compound	space group	theory	result
Ti$_3$Ru$_4$Sn	No. 47	r²SCAN	DOS at E$_F$ with SOC 0.13 per eV per atom
Ni$_5$Cu$_3$Zn$_3$	No. 1	r²SCAN	elastic stiffness constant C$_{24}$ 9.9 GPa; elastic stiffness constant C$_{25}$ -15.2 GPa; elastic stiffness constant C$_{26}$ 29.3 GPa; elastic stiffness constant C$_{34}$ 5.7 GPa; elastic stiffness constant C$_{35}$ 34.3 GPa; elastic stiffness constant C$_{36}$ -9.4 GPa
AlVO$_4$	No. 30	r²SCAN	rate of change of the band gap with pressure -3.0 meV/GPa; calculated band-gap deformation potential dE_g/d ln V 0.64 eV; calculated rate of change of the minimum vertical gap with the natural logarithm of volume -0.32 eV; bulk modulus −V(∂P/∂V) 213 GPa
CoPd$_2$Pt$_6$	No. 187	r²SCAN	bulk resistivity times mean free path along the axis where the product is largest 27.1 ×10⁻¹⁶ Ω m²
EuAg$_2$Al$_3$	No. 191	r²SCAN	formation energy from the elements -0.35 eV per atom
TaCoB2	Pnma	r²SCAN	bulk resistivity times mean free path along the axis where the product is largest 35.2 ×10⁻¹⁶ Ω m²
Cs$_2$CePm$_2$Se$_6$	No. 12	r²SCAN+rVV10 shifted to the HSE06 gap	refractive index at 589 nm normal to the ab plane 2.29; a-axis refractive index at 589 nm 2.70; index of refraction for b-polarized light (589 nm) 2.71
MgPtO$_3$	No. 161	r²SCAN	rate of change of the band gap with pressure 17.2 meV/GPa; calculated band-gap deformation potential dE_g/d ln V -3.45 eV; calculated rate of change of the minimum vertical gap with the natural logarithm of volume -3.52 eV; bulk modulus −V(∂P/∂V) 201 GPa
HfNiIr	No. 63	r²SCAN	atomic volume 14.8 Å3/atom
Zr$_3$NiRh$_2$	No. 65	r²SCAN	zirconium 4d density of states at the Fermi energy per eV per zirconium atom 0.99; nickel 3d density of states at the Fermi energy per eV per nickel atom 0.90; rhodium 4d density of states at the Fermi energy per eV per rhodium atom 0.57
Nb$_2$MoB$_2$	No. 127	r²SCAN	DOS(E$_F$) 0.26 per eV per atom
NiMn$_3$Am$_4$O$_{12}$	No. 2	r²SCAN+U	DOS(E$_F$) 0.025 per eV per atom